HSE06 predicts that FeIr₃ [P6₃/mmc] (remark: not the ground state) has a density of electronic states g(E) within roughly 0.2 eV on either side of the Fermi level of 0.589 states/eV per atom, a spin polarization P close to the Fermi level of 18.02 % and a max. atomic spin moment m_s of 3.570 μB. r2SCAN gives Pt₂PbSi₂ [P6₃/mmc] a density of electronic states g(E) within roughly 0.2 eV on either side of the Fermi level of 0.320 states/eV per atom. HSE06 gives Pd2CuAl [Fm-3m] a density of electronic states g(E) within roughly 0.2 eV on either side of the Fermi level of 0.328 states/eV per atom and an average band velocity magnitude at E_F of 9.527 10⁵ m/s. v2-sregTM gives Nb3CoNi2Si3 [P3m1] (remark: doubtful: the average over energy may be far from the value at the Fermi level itself, and can even change the other way) a density of electronic states g(E) within roughly 0.2 eV on either side of the Fermi level of 0.515 states/eV per atom. PBEsol gives CaAgGe [P6₃/mmc] a density of electronic states g(E) within roughly 0.2 eV on either side of the Fermi level of 0.430 states/eV per atom, a modulus of rigidity (Hill average) of 39.90 GPa, a Hill Young's modulus E_H of 98.14 GPa, a C11 of 157.6 GPa, a C12 of 50.68 GPa and a C13 of 36.96 GPa. rev-vdW-DF2 gives cobalt phosphorus trisulfide (CoPS₃) [C2/m] a density of electronic states g(E) within roughly 0.2 eV on either side of the Fermi level of 0.429 states/eV per atom. HSEsol predicts that Fe₅Al₃ [Im-3m] (-1% equibiaxial strain in (001)) has a density of electronic states g(E) within roughly 0.2 eV on either side of the Fermi level of 0.266 states/eV per atom, a spin polarization P close to the Fermi level of -10.48 % and a max. atomic spin moment m_s of 2.982 μB. r2SCAN gives Mn₆AlGe [P-6m2] (remark: not the ground state) a density of electronic states g(E) within roughly 0.2 eV on either side of the Fermi level of 0.733 states/eV per atom, a spin polarization P close to the Fermi level of -35.43 %, a modulus of rigidity (Hill average) of 67.59 GPa, a Hill Young's modulus E_H of 144.6 GPa, a C11 of 132.6 GPa and a C12 of 15.66 GPa. TPSS predicts that NbVRu3Ge2 [R3m] has a density of electronic states g(E) within roughly 0.2 eV on either side of the Fermi level of 0.076 states/eV per atom. r2SCAN predicts that Ti₂V₂C₃ [R3m] (external pressure of 12 GPa) (remark: doubtful: the average over energy may be far from the value at the Fermi level itself, and can even change the other way) has a density of electronic states g(E) within roughly 0.2 eV on either side of the Fermi level of 0.400 states/eV per atom. vdW-DF2 predicts that AuBi [Pmma] has a density of electronic states g(E) within roughly 0.2 eV on either side of the Fermi level of 0.486 states/eV per atom. PBEsol gives Au₂AgSn₆ [C2/m] a density of electronic states g(E) within roughly 0.2 eV on either side of the Fermi level of 0.416 states/eV per atom. r2SCAN gives La₃In₂Ga [P-3m1] ((11-20)-plane biaxial strain: +1.6%, cell clamped out of plane) a density of electronic states g(E) within roughly 0.2 eV on either side of the Fermi level of 0.482 states/eV per atom, an E_strained − E_unstrained of 5.879 meV atom⁻¹ and an average of the two in-plane principal stresses (tension taken as positive) of 1.885 GPa. SCAN+rVV10 predicts that MgTaPtAu [P4mm] has a density of electronic states g(E) within roughly 0.2 eV on either side of the Fermi level of 0.467 states/eV per atom and an average band velocity magnitude at E_F of 6.024 10⁵ m/s. HSE06 predicts that AgRhSi₂ [P2₁/m] (remark: doubtful) has a density of electronic states g(E) within roughly 0.2 eV on either side of the Fermi level of 0.198 states/eV per atom. PBEsol predicts that YRuPO [P4/nmm] (+1% biaxial strain in the (001) plane) has a density of electronic states g(E) within roughly 0.2 eV on either side of the Fermi level of 0.316 states/eV per atom, an E_strained − E_unstrained of 2.467 meV atom⁻¹ and an average of the two in-plane principal stresses (tension taken as positive) of 2.595 GPa. optPBE-vdW gives HfTe [P4/nmm] ((001)-plane biaxial strain: +3.6%, cell clamped out of plane) a density of electronic states g(E) within roughly 0.2 eV on either side of the Fermi level of 0.739 states/eV per atom, an E_strained − E_unstrained of 40.87 meV atom⁻¹ and an average of the two in-plane principal stresses (tension taken as positive) of 6.567 GPa. r2SCAN predicts that SrCu₂GeSb₂ [P-3m1] has a density of electronic states g(E) within roughly 0.2 eV on either side of the Fermi level of 0.102 states/eV per atom, a modulus of rigidity (Hill average) of 16.09 GPa, a Hill Young's modulus E_H of 44.20 GPa, a C11 of 99.66 GPa, a C12 of 63.22 GPa and a C13 of 41.34 GPa. r2SCAN gives CoPt₃ [Pm-3m] (uniaxial [110] strain of +0.75%) a density of electronic states g(E) within roughly 0.2 eV on either side of the Fermi level of 0.772 states/eV per atom, an average band velocity magnitude at E_F of 4.229 10⁵ m/s, a spin polarization P close to the Fermi level of -12.30 %, a max. atomic spin moment m_s of 2.275 μB, an E_strained − E_unstrained of -66.05 meV atom⁻¹ and a uniaxial stress (tension positive) of 0.890 GPa. In the lab, unstrained CoPt3 (Cu3Au type, Pm-3m) shows an ordered moment of 1.64 μB (for Co, atomically ordered). r²SCAN+D3(BJ) predicts that Zr₃S₄Te₂ [P3m1] has a density of electronic states g(E) within roughly 0.2 eV on either side of the Fermi level of 0.206 states/eV per atom. BEEF-vdW gives In₃Te₄ [R-3m] ([11-20], [0001] shear strain component = +2.25%) a density of electronic states g(E) within roughly 0.2 eV on either side of the Fermi level of 0.210 states/eV per atom. PBEsol predicts that Al₅PtNi₂ [I4/mmm] has a density of electronic states g(E) within roughly 0.2 eV on either side of the Fermi level of 0.262 states/eV per atom, a modulus of rigidity (Hill average) of 64.02 GPa, a Hill Young's modulus E_H of 168.8 GPa, a C11 of 241.9 GPa, a C12 of 99.76 GPa and a C13 of 130.0 GPa. SCAN predicts that MnP-type iridium monosilicide has a density of electronic states g(E) within roughly 0.2 eV on either side of the Fermi level of 0.407 states/eV per atom. PBEsol predicts that Pt₃Te₂ [R32] (-1.5% equibiaxial strain in (11-20)) has a density of electronic states g(E) within roughly 0.2 eV on either side of the Fermi level of 0.307 states/eV per atom, an E_strained − E_unstrained of 4.971 meV atom⁻¹ and an average of the two in-plane principal stresses (tension taken as positive) of -2.617 GPa.